Simulation summary

Formula & Symmetry & System & Method & Remark & Result & experimental value \\
\hline
Ba3ZrSn2O9 & P4/mmm & neutral Li interstitial, 30-atom cell, from the pure elements & rSCAN & doubtful: it includes the strain energy of another functional's geometry & ΔE$_f$ 1.25 eV & - \\
Ge$_7$Sn$_3$ & Imm2, No. 44 & - & PW91 & doubtful: it includes the strain energy of another functional's geometry & formation energy per atom 0.05 eV/atom & - \\
(010) CoNiSi$_2$ surface & Pmc2$_1$, No. 26 & 11.5 Å film & DFT-PBE & - & mean density of states in a window of roughly ±0.2 eV centred on E$_F$ 0.491 states/eV per atom & - \\
montroydite (mercury oxide) & - & point defect P$_\text{O}$, 1 in 16 & HSE06@PBE & - & calculated maximum gap around the Fermi energy 1.078 eV; calculated gap between the highest occupied and lowest unoccupied levels 1.078 eV; total magnetic moment per cell 1 Bohr magnetons; largest atomic spin magnetic moment 0.209 Bohr magnetons & undoped HgO (Pnma): band gap 2.2 eV \\